Within MACE-MPA-0 (machine-learned potential), MgHgO2 (P3m1) is found to have an elastic stiffness c44 of 9.63 GPa, a Voigt-Reuss-Hill Poisson ratio ν_VRH of 0.392, a longitudinal sound velocity v_l (polycrystalline) of 3.942 km s⁻¹, an isotropic aggregate V_S of 1.663 km s⁻¹ and a θ_D^el of 226.8 K.